Calculated properties

wolframite indium tantalate (space group P2/c, #13) (+1% biaxial strain in the (001) plane, other dimensions held) was studied in PET-OMat-S (machine-learned potential), where its lowest optical phonon at the zone centre (negative if imaginary) equals 100.1 cm⁻¹.

Within DFT (r2SCAN), CoSnO3 (space group R-3) is found to have a lowest optical phonon at the zone centre (negative if imaginary) of 137.0 cm⁻¹.

InGaNBi (space group P3m1, #156) was studied in HSE12s, where its lowest optical phonon at the zone centre (negative if imaginary) equals 32.11 cm⁻¹.

B4PNSb2 (space group R3m, #160) was studied in DFT (r2SCAN), where its lowest optical phonon at the zone centre (negative if imaginary) equals -215.9 cm⁻¹.

V3TiC4 (space group Cmmm) was studied in hybrid DFT (HSE06), where its lowest optical phonon at the zone centre (negative if imaginary) equals 143.6 cm⁻¹.

Zn3Se2Te (space group Imm2, #44) (+3% biaxial strain in the (001) plane, other dimensions held) was studied in DFT (r2SCAN), where its lowest optical phonon at the zone centre (negative if imaginary) equals 64.48 cm⁻¹, its mean electronic relative permittivity equals 7.063 and its long-wavelength refractive index (mean over directions) equals 2.658.

BaRh2P2 (space group I4/mmm) was studied in HISS, where its lowest optical phonon at the zone centre (negative if imaginary) equals 83.98 cm⁻¹.

silica (space group C2, #5) (+1.5% uniaxial strain along [100], other dimensions held) was studied in DFT-PBEsol, where its lowest optical phonon at the zone centre (negative if imaginary) equals 59.42 cm⁻¹, its mean electronic relative permittivity equals 2.051 and its long-wavelength refractive index (mean over directions) equals 1.432. Measurements on unstrained SiO2 (amorphous) find an electronic permittivity of 2.15 (high-frequency dielectric constant). Measurements on unstrained SiO2 (quartz, P3121) find a refractive index of 1.55 (rounded).